Simulation summary

Task: estimate the PBEsol ΔSCF on HSE06 geometries result for an N atom (bonded to 3 Si at 1.71 to 1.79 Å; 3.1 Å from the defect's centre; 3.9 Å into the amorphous Si3N4 from the interface) at an N vacancy (charge +1; 5.8 Å into the amorphous Si3N4 from the interface) in a stack of SiO₂-covered Si₃N₄ (remark: atoms' shifts narrowly missed their lab check; one small model of the interface; atoms move off their sites).
Answer: final-state (screening) part of the N 1s shift (relative to the mean line inside the amorphous Si3N4 without the defect) -0.07 eV